1. Cu2Co3Ni3 in R-3m, at 20 GPa: DFT-PBEsol DOS within ~0.2 eV of E_F 1.223 states/eV per atom, spin polarization near the Fermi level -74.81 %, largest single-site spin moment (m_max) 1.789 Bohr magnetons
2. Ta2HfSi6 in C222: DFT-PBEsol DOS within ~0.2 eV of E_F 0.211 states/eV per atom
3. BiTe in R-3m, -0.5% biaxial strain in the (0001) plane: vdW-DF-cx DOS within ~0.2 eV of E_F 0.635 states/eV per atom, elastic strain energy 0.247 meV/atom, direction-averaged in-plane stress σ_ip (positive for tension) -0.245 GPa
4. MgGeSb2 in R3m, on the lattice of MgSnSb2: DFT-r2SCAN DOS within ~0.2 eV of E_F 0.324 states/eV per atom, mean Fermi velocity ⟨v_F⟩ 3.218 10⁵ m/s
5. AlB2-type TiB2 in P6/mmm, -1% biaxial strain in the (11-20) plane: RPBE DOS within ~0.2 eV of E_F 0.128 states/eV per atom, elastic strain energy 3.416 meV/atom, direction-averaged in-plane stress σ_ip (positive for tension) -6.366 GPa
6. FeS in P4/nmm: r²SCAN+rVV10 DOS within ~0.2 eV of E_F 0.471 states/eV per atom, mean Fermi velocity ⟨v_F⟩ 3.435 10⁵ m/s
7. BiFePb2O6 in Fm-3m: DFT-PBE (remark: not the ground state; doubtful) DOS within ~0.2 eV of E_F 0.153 states/eV per atom, spin polarization near the Fermi level -78.31 %
8. NbTiPb2O6 in P4/mmm: DFT (LDA) DOS within ~0.2 eV of E_F 0.231 states/eV per atom, largest single-site spin moment (m_max) 0.000 Bohr magnetons
9. Sn2CuAg5 in Pm: DFT-PBE DOS within ~0.2 eV of E_F 0.276 states/eV per atom
10. SnSi2 in Imma: PBE+SOC (remark: doubtful) DOS within ~0.2 eV of E_F 0.100 states/eV per atom
11. Ir3PtGeSi3 in Pm: DFT (LDA) DOS within ~0.2 eV of E_F 0.257 states/eV per atom
12. TiY3O6 in P-62m, +2% biaxial strain in the (0001) plane: WC DOS within ~0.2 eV of E_F 0.425 states/eV per atom, spin polarization near the Fermi level 69.56 %, largest single-site spin moment (m_max) 0.475 Bohr magnetons